Computed values

bare Mo(110), reaction MoO2Cl2 → MoO2Cl* + Cl* at a full inhibitor layer of (dimethylamino)dimethyl(3,3,3-trifluoropropyl)silane (bound by SiMe2(C2H4CF3)(NMe2) → SiC7H15NF3* + ½ H2; 2.0 per nm²), 1.54 nm² cell, gas at 10 Pa by transition-state theory on r²SCAN+rVV10 (remark: not checked against measurements; an upper limit; the inhibitors move aside, over an unknown barrier; with estimated vibrations) -> decadic logarithm of the reaction probability per incident molecule at 400 °C 0.0
clean Cu(100) surface, reaction Ru(EtCp)2 → C14H17Ru* + H* (by C-H scission; Ru(EtCp)2 = bis(ethylcyclopentadienyl)ruthenium) at a full inhibitor layer of aniline (bound by aniline → C6H6N* + ½ H2; 3.9 per nm²), 1.01 nm² cell by rev-vdW-DF2//r²SCAN+rVV10 (remark: not checked against measurements; crowded by its periodic images) -> E_a from the adsorbed state 2.97 eV
bare Ru(0001), reaction MoOCl4 → MoOCl3* + Cl*, 1.01 nm² cell, gas at 10 Pa by transition-state theory on r²SCAN+rVV10 (remark: this method missed its lab check on sticking probabilities; a lower, reacted state exists; an upper limit; no saddle was found) -> log10 of the net rate per site in s⁻¹ at 150 °C, for this reaction in the absence of competing ones 4.2, log10 of the net rate per site in s⁻¹ at 250 °C, for this reaction in the absence of competing ones 4.2, log10 of the net rate per site in s⁻¹ at 350 °C, for this reaction in the absence of competing ones 4.1, log10 of the net rate per site in s⁻¹ at 450 °C, for this reaction in the absence of competing ones 4.1
bare TiN(100), reaction GaMe3 → GaMe2* + Me* (GaMe3 = trimethylgallium) at a full inhibitor layer of butanethiol (bound by BuSH → C4H9S* + ½ H2; 5.6 per nm²), less one molecule per cell,, 1.78 nm² cell, gas at 10 Pa by transition-state theory on rev-vdW-DF2//r²SCAN+rVV10 (remark: not checked against measurements; from a constrained structure, not a true saddle; the inhibitors move aside, over an unknown barrier; the product can fall back, so it assumes a further step that takes 1 s; the reference layer relaxed to a lower form; with estimated vibrations) -> log10 of the net rate per site in s⁻¹ at 150 °C, for this reaction in the absence of competing ones -25.5, log10 of the net rate per site in s⁻¹ at 250 °C, for this reaction in the absence of competing ones -23.6, log10 of the net rate per site in s⁻¹ at 350 °C, for this reaction in the absence of competing ones -22.2
amorphous SiO2 film surface with an areal OH density of 4.1/nm², bis(ethylcyclopentadienyl)ruthenium adsorbed on a full inhibitor layer of (dimethylamino)dimethyl(octyl)silane (bound by SiMe2(nOct)(NMe2) + H* → SiC10H23* + C2H7N; 2.8 per nm²), less one molecule per cell,, 1.45 nm² cell by rev-vdW-DF2//r²SCAN+rVV10 (remark: not checked against measurements; a better pose may have been missed; one patch of a glass that a learned potential made; the reference layer relaxed to a lower form; the slab has a lower form) -> molecular E_ads, negative for exothermic adsorption -0.82 eV
clean W(110) surface, reaction SiH(NMe2)3 → Si(NMe2)3* + H* (SiH(NMe2)3 = tris(dimethylamino)silane) at a full inhibitor layer of butanethiol (bound by BuSH → C4H9S* + ½ H2; 6.1 per nm²), 1.48 nm² cell by rev-vdW-DF2//r²SCAN+rVV10 (remark: not checked against measurements; from a constrained structure, not a true saddle; the inhibitors move aside, over an unknown barrier) -> apparent activation energy relative to the separated reactants 7.71 eV, E_a from the adsorbed state 8.12 eV
amorphous HfO2 with 6.7 OH per nm², tetraisopropoxohafnium adsorbed on a full inhibitor layer of bis(dimethylamino)dimethylsilane (bound by SiMe2(NMe2)2 + H* → SiC4H12N* + C2H7N; 1.7 per nm²), 1.19 nm² cell by ωB97M-V//r²SCAN+rVV10 (remark: not checked against measurements; crowded by its periodic images; one patch of a glass that a learned potential made) -> molecular E_ads, negative for exothermic adsorption -1.14 eV
uncovered cubic TaN(100) in a distorted form, reaction Ru(EtCp)(NC4H4) → Ru(EtCp)* + NC4H4* (Ru(EtCp)(NC4H4) = (ethylcyclopentadienyl)(pyrrolyl)ruthenium), 1.54 nm² cell by optB88-vdW//r²SCAN+rVV10 (remark: r2SCAN+rVV10 missed its lab check on barriers; a higher saddle may lie on the way; a structure isn't fully relaxed; its electronic state is in doubt; the ideal slab's distortion is peculiar to this cell) -> apparent activation energy relative to the separated reactants -2.77 eV
w-CoO(0001) with a bridging OH density of 5.7 × 10¹⁴ cm⁻² (Co native oxide model), reaction O-H* + HfCp(NMe2)3 → O-Hf(NMe2)3* + CpH (HfCp(NMe2)3 = (cyclopentadienyl)tris(dimethylamido)hafnium), 1.40 nm² cell, gas at 10 Pa by transition-state theory on optB88-vdW//r²SCAN+rVV10 (remark: r2SCAN+rVV10 missed its lab check on sticking probabilities; a higher saddle may lie on the way; a lower path may exist; includes a rearrangement of the surface; this method nearly closes the oxide's gap; with estimated vibrations) -> log10(k/s⁻¹) from the adsorbed state at 250 °C 5.6
clean Co(0001) surface, H2O adsorbed on a full inhibitor layer of acetic acid (bound by AcOH → C2H3O2* + ½ H2; 6.8 per nm²), 1.47 nm² cell, gas at 10 Pa by transition-state theory on optB88-vdW//r²SCAN+rVV10 (remark: r2SCAN+rVV10 missed its lab check on layers' densities and losses) -> log10 θ_eq of the intact molecule at 250 °C, neglecting reactions -7.1